r2SCAN run on Fe7Ga [I4/mmm, #139], (1 0 0) face finished: work function = 4.76 eV
r2SCAN+rVV10 run on Sc2AsTe [R-3m, #166], (10-17) face finished: work function = 3.84 eV